Calculated properties

When the lanthanum nickel copper silicide LaNiCuSi$_2$ [I$\bar{4}$m2] is calculated with PBEsol, the ρ$_{ab}$ (phonon-limited, 300 K) is 16.36 micro-ohm cm, the c-axis electron-phonon resistivity at room temperature is 10.28 micro-ohm cm, the electron-phonon coupling constant λ is 0.304 and the average distance an electron travels between collisions at room temperature is 9.374 nm.
When the Ta-Pt-Ni compound TaPt$_2$Ni [I4/mmm] is calculated with r2SCAN, the ρ$_{ab}$ (phonon-limited, 300 K) is 11.16 micro-ohm cm, the c-axis electron-phonon resistivity at room temperature is 8.418 micro-ohm cm, the electron-phonon coupling constant λ is 0.180 and the average distance an electron travels between collisions at room temperature is 13.50 nm.
We ran PBEsol on the La-Ti-Cu-Ga compound LaTiCu$_2$Ga [I$\bar{4}$m2] (remark: doubtful) and found that its ρ$_{ab}$ (phonon-limited, 300 K) is 83.15 micro-ohm cm, its c-axis electron-phonon resistivity at room temperature is 97.56 micro-ohm cm, its electron-phonon coupling constant λ is 0.324 and its average distance an electron travels between collisions at room temperature is 2.985 nm.
We ran PBEsol on the La-Ni-Mg compound LaNi$_2$Mg [R$\bar{3}$m] (fixed LaNi$_2$In cell) and found that its ρ$_{ab}$ (phonon-limited, 300 K) is 22.37 micro-ohm cm, its c-axis electron-phonon resistivity at room temperature is 55.34 micro-ohm cm, its electron-phonon coupling constant λ is 0.341 and its average distance an electron travels between collisions at room temperature is 5.387 nm.
When the Hf-Zr-Zn-Ag compound HfZrZnAg [P4mm] (fixed HfZrAuAg cell) is calculated with r2SCAN, the ρ$_{ab}$ (phonon-limited, 300 K) is 18.92 micro-ohm cm, the c-axis electron-phonon resistivity at room temperature is 82.89 micro-ohm cm, the electron-phonon coupling constant λ is 0.277 and the average distance an electron travels between collisions at room temperature is 8.347 nm.
When D019 InTi$_3$ [P6$_3$/mmc] is calculated with PBEsol, the ρ$_{ab}$ (phonon-limited, 300 K) is 99.51 micro-ohm cm, the c-axis electron-phonon resistivity at room temperature is 43.45 micro-ohm cm, the electron-phonon coupling constant λ is 0.300 and the average distance an electron travels between collisions at room temperature is 3.933 nm.
We ran r2SCAN on the Hf-Ni-Al compound HfNi$_6$Al [P4/mmm] (fixed HfNi$_6$Sn cell) and found that its ρ$_{ab}$ (phonon-limited, 300 K) is 21.88 micro-ohm cm, its c-axis electron-phonon resistivity at room temperature is 29.29 micro-ohm cm, its electron-phonon coupling constant λ is 0.141 and its average distance an electron travels between collisions at room temperature is 12.06 nm.
When CN$_2$V$_6$ [P$\bar{3}$1m] is calculated with r2SCAN, the ρ$_{ab}$ (phonon-limited, 300 K) is 34.98 micro-ohm cm, the c-axis electron-phonon resistivity at room temperature is 25.36 micro-ohm cm, the electron-phonon coupling constant λ is 0.404 and the average distance an electron travels between collisions at room temperature is 4.420 nm.
When the Sc-Zr-Ru compound ScZrRu$_2$ [P4/mmm] is calculated with r2SCAN, the ρ$_{ab}$ (phonon-limited, 300 K) is 3.611 micro-ohm cm, the c-axis electron-phonon resistivity at room temperature is 4.039 micro-ohm cm, the electron-phonon coupling constant λ is 0.115 and the average distance an electron travels between collisions at room temperature is 34.16 nm.
When the titanium platinum telluride Ti$_6$PtTe$_2$ [P$\bar{6}$2m] is calculated with r2SCAN, the ρ$_{ab}$ (phonon-limited, 300 K) is 175.2 micro-ohm cm, the c-axis electron-phonon resistivity at room temperature is 26.79 micro-ohm cm, the electron-phonon coupling constant λ is 0.320 and the average distance an electron travels between collisions at room temperature is 3.780 nm.
When Rh5Ir [P4/mmm] is calculated with PBEsol, the ρ$_{ab}$ (phonon-limited, 300 K) is 5.045 micro-ohm cm, the c-axis electron-phonon resistivity at room temperature is 5.621 micro-ohm cm, the electron-phonon coupling constant λ is 0.375 and the average distance an electron travels between collisions at room temperature is 7.662 nm.
We ran r2SCAN on Ba2Zn [I4/mmm] and found that its ρ$_{ab}$ (phonon-limited, 300 K) is 41.33 micro-ohm cm, its c-axis electron-phonon resistivity at room temperature is 55.05 micro-ohm cm, its electron-phonon coupling constant λ is 0.499 and its average distance an electron travels between collisions at room temperature is 4.550 nm.
When Mo2N [P-31m] (on the lattice of Nb2N) is calculated with r2SCAN (remark: doubtful), the ρ$_{ab}$ (phonon-limited, 300 K) is 82.17 micro-ohm cm, the c-axis electron-phonon resistivity at room temperature is 90.49 micro-ohm cm, the electron-phonon coupling constant λ is 1.288 and the average distance an electron travels between collisions at room temperature is 1.493 nm.
When TaMoC2 [P-6] (on the lattice of TaNbC2) is calculated with r2SCAN, the ρ$_{ab}$ (phonon-limited, 300 K) is 99.38 micro-ohm cm, the c-axis electron-phonon resistivity at room temperature is 119.5 micro-ohm cm, the electron-phonon coupling constant λ is 0.998 and the average distance an electron travels between collisions at room temperature is 2.145 nm.
We ran r2SCAN on Hf4RhCu [P4/mmm] (on the lattice of Hf4RhAu) and found that its ρ$_{ab}$ (phonon-limited, 300 K) is 22.99 micro-ohm cm, its c-axis electron-phonon resistivity at room temperature is 59.69 micro-ohm cm, its electron-phonon coupling constant λ is 0.335 and its average distance an electron travels between collisions at room temperature is 6.186 nm.
We ran r2SCAN on the titanium tungsten nitride TiW$_2$N$_3$ [R32] and found that its ρ$_{ab}$ (phonon-limited, 300 K) is 23.74 micro-ohm cm, its c-axis electron-phonon resistivity at room temperature is 31.67 micro-ohm cm, its electron-phonon coupling constant λ is 0.503 and its average distance an electron travels between collisions at room temperature is 5.372 nm.
When the Pt-Al compound PtAl$_5$ [I4/mcm] is calculated with r2SCAN, the ρ$_{ab}$ (phonon-limited, 300 K) is 38.18 micro-ohm cm, the c-axis electron-phonon resistivity at room temperature is 9.829 micro-ohm cm, the electron-phonon coupling constant λ is 0.287 and the average distance an electron travels between collisions at room temperature is 12.86 nm.
We ran PBEsol on the titanium cobalt silicide TiCoSi [P$\bar{6}$2m] and found that its ρ$_{ab}$ (phonon-limited, 300 K) is 155.2 micro-ohm cm, its c-axis electron-phonon resistivity at room temperature is 56.56 micro-ohm cm, its electron-phonon coupling constant λ is 0.424 and its average distance an electron travels between collisions at room temperature is 2.027 nm.
When the Sr-Ca-Cu compound SrCa$_2$Cu [P4mm] is calculated with r2SCAN, the ρ$_{ab}$ (phonon-limited, 300 K) is 22.78 micro-ohm cm, the c-axis electron-phonon resistivity at room temperature is 18.50 micro-ohm cm, the electron-phonon coupling constant λ is 0.243 and the average distance an electron travels between collisions at room temperature is 10.79 nm.
We ran PBEsol on the titanium palladium silicide Ti$_2$PdSi$_2$ [P4/mbm] (remark: doubtful) and found that its ρ$_{ab}$ (phonon-limited, 300 K) is 51.59 micro-ohm cm, its c-axis electron-phonon resistivity at room temperature is 82.01 micro-ohm cm, its electron-phonon coupling constant λ is 0.260 and its average distance an electron travels between collisions at room temperature is 4.774 nm.
We ran r2SCAN on the vanadium niobium nitride VNb$_5$N$_6$ [P$\bar{6}$2m] and found that its ρ$_{ab}$ (phonon-limited, 300 K) is 26.55 micro-ohm cm, its c-axis electron-phonon resistivity at room temperature is 19.04 micro-ohm cm, its electron-phonon coupling constant λ is 0.188 and its average distance an electron travels between collisions at room temperature is 11.91 nm.
When the Sc-Hf-Pd compound Sc$_2$HfPd [P4/mmm] (fixed Sc$_2$HfCu cell) is calculated with r2SCAN, the ρ$_{ab}$ (phonon-limited, 300 K) is 40.44 micro-ohm cm, the c-axis electron-phonon resistivity at room temperature is 66.11 micro-ohm cm, the electron-phonon coupling constant λ is 0.785 and the average distance an electron travels between collisions at room temperature is 3.011 nm.
When ZrTaP [P-62m] is calculated with PBEsol (remark: doubtful), the ρ$_{ab}$ (phonon-limited, 300 K) is 310.6 micro-ohm cm, the c-axis electron-phonon resistivity at room temperature is 89.69 micro-ohm cm, the electron-phonon coupling constant λ is 1.558 and the average distance an electron travels between collisions at room temperature is 1.387 nm.
When the Ti-Ta-Hf-Ru compound TiTaHfRu$_3$ [P3m1] is calculated with r2SCAN, the ρ$_{ab}$ (phonon-limited, 300 K) is 25.96 micro-ohm cm, the c-axis electron-phonon resistivity at room temperature is 21.68 micro-ohm cm, the electron-phonon coupling constant λ is 0.396 and the average distance an electron travels between collisions at room temperature is 9.550 nm.
We ran r2SCAN on MgLaNi2Si2 [P-3m1] (remark: doubtful) and found that its ρ$_{ab}$ (phonon-limited, 300 K) is 32.71 micro-ohm cm, its c-axis electron-phonon resistivity at room temperature is 74.91 micro-ohm cm, its electron-phonon coupling constant λ is 0.861 and its average distance an electron travels between collisions at room temperature is 3.731 nm.
When the W-Pt-Al compound WPtAl [P4/nmm] is calculated with r2SCAN, the ρ$_{ab}$ (phonon-limited, 300 K) is 11.96 micro-ohm cm, the c-axis electron-phonon resistivity at room temperature is 33.63 micro-ohm cm, the electron-phonon coupling constant λ is 0.440 and the average distance an electron travels between collisions at room temperature is 10.46 nm.
We ran r2SCAN on the Ba-Mg-Ag-Al compound BaMg$_2$AgAl [I4mm] and found that its ρ$_{ab}$ (phonon-limited, 300 K) is 49.47 micro-ohm cm, its c-axis electron-phonon resistivity at room temperature is 26.31 micro-ohm cm, its electron-phonon coupling constant λ is 0.462 and its average distance an electron travels between collisions at room temperature is 6.804 nm.
We ran PBEsol on GeLaRu$_2$Si [I4mm] (fixed LaCo$_2$GeSi cell) and found that its ρ$_{ab}$ (phonon-limited, 300 K) is 25.39 micro-ohm cm, its c-axis electron-phonon resistivity at room temperature is 12.43 micro-ohm cm, its electron-phonon coupling constant λ is 0.403 and its average distance an electron travels between collisions at room temperature is 7.137 nm.
We ran r2SCAN on ordered Ti$_{0.5}$Hf$_{0.5}$CuGe$_2$ [P4mm] and found that its ρ$_{ab}$ (phonon-limited, 300 K) is 24.19 micro-ohm cm, its c-axis electron-phonon resistivity at room temperature is 43.54 micro-ohm cm, its electron-phonon coupling constant λ is 0.466 and its average distance an electron travels between collisions at room temperature is 5.617 nm.
We ran PBEsol on AgO (silver monoxide) [P4$_2$/mmc] and found that its ρ$_{ab}$ (phonon-limited, 300 K) is 95.46 micro-ohm cm, its c-axis electron-phonon resistivity at room temperature is 56.56 micro-ohm cm, its electron-phonon coupling constant λ is 0.759 and its average distance an electron travels between collisions at room temperature is 2.329 nm.
We ran PBEsol on the Pd-Ni-Sn compound PdNi$_2$Sn [P4/mmm] (remark: doubtful) and found that its ρ$_{ab}$ (phonon-limited, 300 K) is 39.97 micro-ohm cm, its c-axis electron-phonon resistivity at room temperature is 34.70 micro-ohm cm, its electron-phonon coupling constant λ is 0.094 and its average distance an electron travels between collisions at room temperature is 12.96 nm.
When Ca2AuZn3 [R-3m] is calculated with r2SCAN, the ρ$_{ab}$ (phonon-limited, 300 K) is 15.34 micro-ohm cm, the c-axis electron-phonon resistivity at room temperature is 15.91 micro-ohm cm, the electron-phonon coupling constant λ is 0.459 and the average distance an electron travels between collisions at room temperature is 8.022 nm.